Simulation summary

Within Stillinger-Weber (force field), the mercury zinc sulfide HgZn7S8 [No. 156] is found to have an elastic constant C44 of 20.84 GPa, a VRH Poisson's ratio of 0.370, a polycrystalline P-wave velocity of 4.747 km s⁻¹, a polycrystalline transverse sound velocity of 2.157 km s⁻¹ and an elastic-constant Debye temperature T_D of 264.9 K.
the magnesium cadmium zinc sulfide MgCdZnS3 [No. 156] was studied in MACE-MPA-0 (machine-learned potential), where its elastic constant C44 equals 16.58 GPa, its VRH Poisson's ratio equals 0.343, its polycrystalline P-wave velocity equals 4.845 km s⁻¹, its polycrystalline transverse sound velocity equals 2.370 km s⁻¹ and its elastic-constant Debye temperature T_D equals 277.9 K.
Hg7Se6Te [R3m] was studied in Stillinger-Weber (force field), where its elastic constant C44 equals 16.22 GPa, its VRH Poisson's ratio equals 0.342, its polycrystalline P-wave velocity equals 2.969 km s⁻¹, its polycrystalline transverse sound velocity equals 1.456 km s⁻¹ and its elastic-constant Debye temperature T_D equals 158.6 K.
Within PET-OMAD-S (machine-learned potential), Zn8Se5Te3 [P3m1] is found to have an elastic constant C44 of 21.47 GPa, a VRH Poisson's ratio of 0.305, a polycrystalline P-wave velocity of 4.033 km s⁻¹, a polycrystalline transverse sound velocity of 2.136 km s⁻¹ and an elastic-constant Debye temperature T_D of 244.8 K.
Within SevenNet-l3i5 (machine-learned potential), WMo5C6 [P-6m2] is found to have an elastic constant C44 of 149.0 GPa, a VRH Poisson's ratio of 0.314, a polycrystalline P-wave velocity of 7.813 km s⁻¹, a polycrystalline transverse sound velocity of 4.071 km s⁻¹ and an elastic-constant Debye temperature T_D of 619.1 K.
Within PET-OMat-S (machine-learned potential), intermetallic IrAlCu2 [No. 99] is found to have an elastic constant C44 of 98.08 GPa and a VRH Poisson's ratio of 0.322.
Within PET-OMAD-S (machine-learned potential), the titanium tungsten aluminum carbide TiW5Al2C4 [No. 156] is found to have an elastic constant C44 of 131.8 GPa, a VRH Poisson's ratio of 0.301, a polycrystalline P-wave velocity of 5.397 km s⁻¹, a polycrystalline transverse sound velocity of 2.881 km s⁻¹ and an elastic-constant Debye temperature T_D of 416.3 K.
Within SevenNet-l3i5 (machine-learned potential), LuCuO2 [P63/mmc] is found to have an elastic constant C44 of 12.25 GPa and a VRH Poisson's ratio of 0.371.